When Cu3TaSe2Te2 (space group Cmm2) is calculated with PBEsol, the elastic Debye temperature is 216.3 K. We ran r2SCAN on ScTiW4 (space group F-43m) and found that its volume is 17.7 Å³ per atom. We ran B3LYP+SOC on RbAlPH (space group P6_3mc) (+3% biaxial strain parallel to (0001)) (remark: without LO-TO splitting) and found that its top optical phonon is 1679 cm⁻¹. We ran TM on SrInN (space group P4/nmm) and found that its volume is 20.5 Å³ per atom.